Simulation summary

At the LDA+U level, Au6Si2O7 (space group C2/m) shows a DOS near E_F (about ±0.4 eV) of 0.143 states/eV per atom.
At the DFT (PBEsol) level, rhombohedral BiFeO3 (space group R3c) (+1% biaxial strain in the (11-20) plane) shows a magnetic moment of 0.00 μB per atom. Measurements on BiFeO3 (perovskite) find a saturation moment per atom of 0.01 μB (in a saturating field, 5 K, weak ferromagnetism of canted antiferromagnet, epitaxial film, SQUID magnetometry).
According to BEEF-vdW, AlBi2MnO6 (space group R3) has a magnetic moment of 0.40 μB per atom.
According to r2SCAN meta-GGA, Cr2YGe2 (space group I4/mmm) has a computed band gap E_g of 0.00 eV.
According to WC, PtPbO4 (space group P2/m) (remark: doubtful: so small a gap may close between the k-points) has a computed band gap E_g of 0.05 eV.
According to WC, Sc3IrCu2Al3 (space group P-62m) has a DOS near E_F (about ±0.2 eV) of 0.924 states/eV per atom.
At the HSE06+D3(BJ) level, V2Pt2S6TeSe (space group P1) (no spin) shows an atomic volume of 18.0 Å³ per atom.
At the r2SCAN meta-GGA level, Al2GaScO6 (space group P-3m1) shows a cell length a of 3.140 Å, a cell length c of 11.66 Å, a ρ of 4.413 g/cc, an average nearest-neighbor distance of 1.901 Å, a shortest O–neighbor distance in the first coordination shell of 1.813 Å and a largest O–ligand distance in the first coordination shell of 2.101 Å.
At the PET-OMat-S (machine-learned potential) level, Co3NiRu3 (space group R3m) (remark: without LO-TO splitting) shows a highest phonon wavenumber at q = 0 (without LO–TO splitting) of 251 1/cm.
At the r2SCAN+rVV10 level, V3Al (space group Cmcm) shows an atomic volume of 13.6 Å³ per atom.
According to DFT (PBEsol), AuNbN2 (space group R-3m) has a bulk modulus B of 215 GPa.
According to DFT (PBEsol), La2SiO5 (space group C2/c) (+3% biaxial strain in the (001) plane, other dimensions held) (remark: without LO-TO splitting) has a highest phonon wavenumber at q = 0 (without LO–TO splitting) of 874 1/cm.
At the r2SCAN+SOC level, AlLi7 (space group P-1) (on the lattice of Ag7Al) shows a DOS near E_F (about ±0.2 eV) of 0.349 states/eV per atom.
According to M06, bismuthinite (Bi2S3) (space group Pnma) has a computed min. direct gap of 2.857 eV. Experimentally, Bi2S3 (Pnma) has a smallest direct gap of 1.7 eV (electrodeposited film).
According to HSE06 hybrid DFT, ZnGeN2 (space group R3m) has a computed min. direct gap of 0.532 eV. In the lab, ZnGeN2 (Pna21) shows a band gap of 3.2 eV.
At the r2SCAN+D3(BJ) level, TeO2 (space group C2/c) (+3% shear strain between [100] and [010]) shows an orientationally averaged effective hole mass (harmonic average) of 0.985 m0, an energy relative to the unstrained structure of 0.789 meV atom⁻¹ and a tangential stress of 0.536 GPa.
At the HSE12s level, Cu2HgSnTe4 (space group I-42m) (+2.4% uniaxial strain along [001]) shows a computed band gap E_g of 0.38 eV.
According to Stillinger-Weber (force field), Zn2Hg2S3Te (space group R3m) (+1% biaxial strain in the (11-20) plane) has an atomic volume of 24.2 Å³ per atom.
At the HSE06+BSE level, C14H10 (space group P21) shows a binding energy of the first direct exciton of 1.215 eV.
According to DFT (PBEsol), AlGa4As2Sb3 (space group Imm2) (-1% biaxial strain in the (100) plane) has an energy relative to the unstrained structure of 2.194 meV atom⁻¹ and a mean biaxial stress (tension positive) of -1.263 GPa.
According to PET-MAD-S 1.6 (machine-learned potential), Al4NP2Sb (space group Pm) has a lowest ω_opt(Γ) (< 0 if imaginary) of 77.54 1/cm.
According to HSE06 hybrid DFT, Ti2Pd2GaSb (space group Ama2) (at 2.5 GPa) has a computed band gap E_g of 0.91 eV.
According to DFT (PBEsol), TiNb2Si2C5 (space group P3m1) has a DOS near E_F (about ±0.2 eV) of 0.405 states/eV per atom.
At the r2SCAN+D3(BJ) level, C4H9N (space group P21/c) (+2.25% shear strain between [100] and [010]) (remark: doubtful: the cell may not be fully relaxed) shows a computed min. direct gap of 4.623 eV.
According to DFT-LDA, Sn4Ru6Pd (space group P3m1) (at 3 GPa) has a DOS near E_F (about ±0.4 eV) of 0.999 states/eV per atom, a maximum site-projected spin moment of 0.000 μB and a near-E_F spin polarization of -1.57 %.
At the PBEsol+D3 level, Mg4CaBaAs4 (space group Cmmm) shows a formation energy per atom of -0.85 eV/atom.
At the DFT (PBEsol) level, Cu4Rh5 (space group I4/mmm) (on the lattice of Rh5Pt4) shows a magnetic moment of 0.27 μB per atom.
At the WC level, Ca3Al3Si2NbO14 (space group P321) (remark: doubtful) shows a CBM effective mass of 2.57 m0.
According to PBEsol+D3(BJ)+SOC, NpNa5O6 (space group C2/m) (+1.5% biaxial strain in the (100) plane) has a computed band gap E_g of 1.07 eV.
At the r2SCAN+D3(BJ) level, ReWMoNbSe8 (space group Pmm2) (+1.5% biaxial strain in the (010) plane) shows an atomic volume of 21.1 Å³ per atom.
According to r2SCAN meta-GGA, tetragonal perovskite SnSrO3 (at 6 GPa) has a median energy of optical transitions of 9.947 eV.
At the r2SCAN0 level, Cd4HgS4Te (space group Cm) shows a computed min. direct gap of 1.871 eV.